HfS6Se2Sn3, 2D sheet
functional: HSE06 hybrid DFT
remark: doubtful: it includes the strain energy of another functional's geometry
alloy formation energy referenced to the corresponding Sn2S3Se and Hf2S3Se sheets: 40.67 meV atom⁻¹

CrH2O2 (Cmc21)
functional: r2SCAN+rVV10
remark: not the ground state
highest spin magnetic moment among all atomic sites: 3.030 μ_B

NaSbSeTe (R3m)
functional: DFT (PBEsol)
lattice constant a: 4.219 Å
cell parameter along the c axis: 21.79 Å

NbO8Ti3 (P2/m), neutral O vacancy (site 1 of 4), 24-atom cell, from the pure elements
functional: DFT (PBE)
formation energy: 5.21 eV

H6Na2O10SSe (P1), neutral Na vacancy (site 1 of 2), 40-atom cell
functional: DFT-LDA
total spin magnetic moment of the cell: 1 μ_B
highest spin magnetic moment among all atomic sites: 0.215 μ_B

Al4CdPt (C2/m)
functional: WC
electronic DOS in a window of about ±0.4 eV centered on the Fermi energy: 0.320 states/eV per atom

B33 ZrNi (Cmcm), (001) surface, 10.0 Å film
functional: DFT-LDA
remark: doubtful: it includes the strain energy of another functional's geometry
γ_surf: 2.23 J m-2

MoZn7 (Fm-3m), substitutional Ag impurity at the Zn site (next to 12 Zn), 1 in 28
functional: DFT (PBE)
remark: doubtful: it includes the strain energy of another functional's geometry
substitution energy: -0.14 eV